Calculated properties

Crystal & Space group & Case & Functional & Remark & Result \\
\hline
InGa$_{3}$Al$_{3}$As$_{7}$ & Cm & neutral antisite Al on the Ga sublattice (site 3 of 3), 42-atom cell & HSE06 & - & calculated largest gap near E$_{F}$ 1.185 eV; calculated E$_{LUMO}$ − E$_{HOMO}$ 1.185 eV \\
Si5Ge2Sn3 & Imm2 & neutral Ge vacancy (next to 4 Sn), 30-atom cell, from the pure elements & LDA & doubtful: it includes the strain energy of another functional's geometry & formation energy 1.41 eV \\
stannite-type Cu$_{2}$CdSnTe$_{4}$ & - & Zn-on-Cd substitution, 1 in 4 & HSE06 & doubtful: it includes the strain energy of another functional's geometry & energy of substitution 0.02 eV \\
Ga$_{2}$Al$_{2}$NP$_{3}$ & Pm & Cd-on-Al substitution (site 1 of 4), 1 in 8 & PET-OMAD-S+D3(BJ) (machine-learned potential) & - & energy of substitution 2.22 eV \\
Mg6NiO8 & Fm-3m & neutral O vacancy (6-fold site), 60-atom cell & TASK & - & total spin magnetic moment of the cell 1.979 Bohr magnetons; largest atomic spin magnetic moment 0.459 Bohr magnetons \\
CuBS$_{2}$ & I$\bar{4}$2d & As-on-Cu substitution, 1 in 10 & HSE06 & - & energy of substitution 4.15 eV \\
Ag9In2Bi & P4/mmm & neutral In interstitial, 24-atom cell & r2SCAN & - & maximum atomic displacement in the host lattice 1.256 Å \\
Al2GaInN4 & Amm2, No. 38 & point defect V(In)^0, 32-site supercell & rSCAN & - & total spin magnetic moment of the cell 3 Bohr magnetons; largest atomic spin magnetic moment 0.540 Bohr magnetons \\
Nb$_{4}$Ru$_{5}$Zn & P4/mmm & - & HSE06 & doubtful: it includes the strain energy of another functional's geometry & formation enthalpy -0.41 eV per atom \\
Ge2Si3C3 & Amm2 & neutral C vacancy (site 1 of 2), 32-atom cell, from the pure elements & SOGGA & doubtful: it includes the strain energy of another functional's geometry & formation energy -1.49 eV \\
Mn4Al3GaGe4 & I4mm & - & r2SCAN & - & ν$_{VRH}$ 0.222; polycrystalline longitudinal sound velocity 5.708 km s⁻¹; polycrystalline transverse sound velocity 3.413 km s⁻¹; Debye characteristic temperature from elastic data 457.0 K \\
CoPt$_{4}$Cu$_{3}$ & P1 & - & HSE06 & - & DOS within ~0.4 eV of E$_{F}$ 0.394 states/eV per atom; spin polarization near the Fermi level -10.26 %; largest atomic spin magnetic moment 2.419 Bohr magnetons \\
V$_{2}$MoIr & Fm$\bar{3}$m & W-on-vanadium substitution, 1 in 16 & PET-OMat-S (machine-learned potential) & - & energy of substitution 1.02 eV \\
MgLa$_{2}$YO & P4/mmm & neutral antisite Y on the La sublattice, 30-atom cell & r2SCAN & - & DOS within ~0.4 eV of E$_{F}$ 0.800 states/eV per atom \\
Hf$_{5}$In$_{3}$ & P6$_{3}$/mcm & neutral Hf interstitial, 32-atom cell & HSE06 & - & DOS within ~0.4 eV of E$_{F}$ 0.683 states/eV per atom \\
Hf$_{3}$IrAl$_{3}$Si$_{2}$ & P$\bar{6}$2m & - & PBEsol & - & formation enthalpy -0.74 eV per atom \\
SrTiIr & P4/nmm & Mo-on-Ti substitution, 1 in 8 & PBEsol & - & DOS within ~0.4 eV of E$_{F}$ 0.909 states/eV per atom \\
Ag$_{3}$Cu$_{4}$ & R3 & Li-on-Cu substitution (site 1 of 2), 6.25% Li & r2SCAN & - & DOS within ~0.4 eV of E$_{F}$ 0.273 states/eV per atom \\
TiTaW & P3m1 & - & SevenNet-0 (machine-learned potential) & - & bulk elastic modulus 200 GPa \\
Co$_{10}$Ni$_{5}$Pt & Immm & - & PBEsol & - & formation enthalpy 0.00 eV per atom \\
BaRhCu$_{2}$ & R3m & - & PET-OMat-S (machine-learned potential) & - & G$_{VRH}$ 21.82 GPa; polycrystalline Young's modulus (Hill) 58.21 GPa; elastic tensor component C$_{11}$ 133.9 GPa; elastic tensor component C$_{12}$ 59.14 GPa; elastic tensor component C$_{13}$ 16.34 GPa; elastic tensor component C$_{33}$ 95.38 GPa \\
MgCu$_{2}$SiSe$_{3}$Te & Cm & (010) slab, 12.2 Å film & HSE06 & - & electron affinity 3.57 eV \\
La$_{3}$Al$_{3}$Si & Imm2 & (010) slab, 8.8 Å film & LDA & - & DOS within ~0.2 eV of E$_{F}$ 0.957 states/eV per atom \\
RuNi$_{2}$Cu$_{2}$ & R$\bar{3}$m & (11$\bar{2}$0) slab, 8.9 Å film & WC & - & DOS within ~0.2 eV of E$_{F}$ 1.163 states/eV per atom \\